HSE06@PBE predicts that the (010) orthorhombic O5Ta2 surface (Pmmn, No. 59) (film thickness 19.7 Å) has a CBM depth below vacuum of 4.0 eV. Experiment gives O5Ta2 (phase not stated) an electron affinity of 3.3 eV.
AM05 gives the (11-20) surface of ferroelectric LiNbO3 (R3c) (7.7 Å film) a CBM depth below vacuum of 4.1 eV. Experiment gives LiNbO3 (R3c) an electron affinity of 1.5 eV.
LAK gives a sheet of ordered W0.5Mo0.5Se2 a CBM depth below vacuum of 3.6 eV.
DFT-PBEsol predicts that a sheet of P (under +0.8% of biaxial strain in its plane) has a CBM depth below vacuum of 4.2 eV.
WC gives the (101) surface of Bi2O2Se (I4/mmm) (11.1 Å film) a CBM depth below vacuum of 3.3 eV.
WC gives the (110) 3C-CSi surface (H-capped slab of thickness 9.2 Å) a CBM depth below vacuum of 3.2 eV.
PBE0@PBE gives the (110) cubic H6Na2Pt surface (Fm-3m, No. 225) (film thickness 10.2 Å) a CBM depth below vacuum of 1.9 eV.
HSE03 gives a sheet of Cu2S4W a CBM depth below vacuum of 4.0 eV.
DFT-PBEsol predicts that the (010) monoclinic GeO3Pt surface (Cc, No. 9) (film thickness 11.7 Å) has a CBM depth below vacuum of 5.5 eV.
DFT-PBEsol gives the (11-20) trigonal ordered Mg0.25Zn0.75S surface (P3m1, No. 156) (film thickness 7.7 Å) a CBM depth below vacuum of 3.4 eV.
PBE0@PBE gives the (10-10) 2H-AlN surface (film thickness 8.1 Å) a CBM depth below vacuum of 2.4 eV. When AlN (wurtzite, P63mc) is measured, the electron affinity is 1.9 eV (298 K).
MS2 gives a sheet of trigonal SSeW (P3m1, No. 156) (4-layer slab) (remark: doubtful) a CBM depth below vacuum of 3.5 eV.
DFT (r2SCAN) predicts that a sheet of monoclinic ordered Sb2Se1.5Te1.5 (P2/m, No. 10) (1 layer thick) has a CBM depth below vacuum of 4.7 eV.
DFT (r2SCAN) predicts that a (100) slab of anhydrite (CaO4S) (film thickness 3.5 Å) has a CBM depth below vacuum of 1.6 eV.
PBE+D4 gives a sheet of tetragonal BiI2LaO2 (P4mm, No. 99) (1 layer thick) (remark: doubtful) a CBM depth below vacuum of 4.7 eV.
DFT (LDA) predicts that a sheet of α-OSn (P4/nmm, No. 129) (2-layer slab) has a CBM depth below vacuum of 3.8 eV. Experiment gives OSn (P4/nmm) an electron affinity of 3.8 eV (printed film about 4 nm thick, UPS).